Within PBEsol+U, Cs2NiF5 (No. 123) is found to have a net magnetic moment μ of 0.00 μB per atom.

Within WC, Na2SrS2 (No. 164) is found to have a formation energy of -1.62 eV/atom.

RbSnP (No. 160) (keeping the KSnP lattice) was studied in HSE, where its calculated lowest direct bandgap equals 1.399 eV.

Within GGA-PBEsol, SrAs2O6 (C2/m) (on the lattice of SrV2O6) (remark: without LO-TO splitting) is found to have a highest optical phonon frequency at Γ of 784 cm-1.

Within r2SCAN+SOC, YPdLi4 (F-43m) is found to have a formation energy of -0.07 eV/atom.

wurtzite HgTe (No. 186) was studied in r²SCAN, where its highest Gamma-point phonon wavenumber of the calculated cell equals 139.5 cm-1.

Mg2RhAl3 (R-3m) was studied in vdW-DF-cx, where its cell volume per atom equals 17.0 Å^3/atom.

Nb4GaSiN2 (No. 187) was studied in GGA-PBEsol, where its bulk elastic modulus equals 206 GPa.

Ga4P3Sb (I-42m) was studied in r2SCAN+SOC, where its calculated E_gap equals 1.16 eV.

Ti2Cu3 (No. 12) was studied in r²SCAN, where its average nearest-neighbor distance at the 12-coordinate Cu site equals 2.691 Å.

CsKIn2O2 (No. 8) was studied in LDA, where its lowest ω_opt(Γ) (< 0 if imaginary) equals 59.46 cm-1.

Within GGA-PBEsol, Ru3PtCu2Al6 (No. 107) is found to have a calculated E_gap of 0.00 eV.

Hf4AuC2S (P-6m2) was studied in HSE, where its calculated E_gap equals 0.00 eV.

Within HISS, RuGa2 (No. 123) is found to have a cell volume per atom of 16.4 Å^3/atom.

InAl3P4 (No. 25) was studied in rev-vdW-DF2, where its cell volume per atom equals 21.9 Å^3/atom.

Within GGA-PBEsol, NbTiSi (I4/mmm) (on the lattice of HfTiSi) (remark: without LO-TO splitting) is found to have a highest optical phonon frequency at Γ of 357 cm-1.